DFT results

## delafossite LaCuO₂ (R-3m, no. 166)
r²SCAN results
shear modulus: 27 GPa
Young's modulus: 75 GPa

## Mg1 Te2 Ti1 (P-3m1, no. 164)
GGA-PBEsol results
density: 5.71 g/cm³
states at Fermi level: 0.71 per eV per atom

## H2 Ni1 O4 Sn1 (Fdd2, no. 43)
r²SCAN+U results
largest altermagnetic splitting: 0.16 eV
mean altermagnetic splitting: 0.030 eV
lead of the best altermagnetic order over the best other: 0.8 meV per magnetic atom

## As4 Ba2 Co1 Mn3 (P4₂/nnm, no. 134)
r²SCAN results
net magnetic moment: 0.00 μB/atom

## Fe1 Ge1 Ni1 Si1 Y1 (Imm2, no. 44)
r²SCAN results
density: 6.44 g/cm³
energy above competing phases: 38 meV/atom
cohesive energy: 5.04 eV/atom
states at Fermi level: 0.57 per eV per atom

## SrMgAl (Pnma)
r²SCAN results
net magnetic moment: 0.00 μB/atom

## lanthanum sesquicarbide (La₂C₃) (I-43d, no. 220)
r²SCAN+rVV10 results
density: 6.12 g/cm³
energy above competing phases: -2 meV/atom
cohesive energy: 6.64 eV/atom
states at Fermi level: 0.46 per eV per atom
expt.: density 6.07 g/cm³ (Pu2C3 type, X-ray)

## Ni1 O4 Sb2 (P4₂/mbc, no. 135)
a study of an altermagnet's splitting in HSE06 (with r²SCAN+U+rVV10's k-mesh correction) results
remark: from a coarse k-mesh
mean altermagnetic splitting in HSE06: 0.029 eV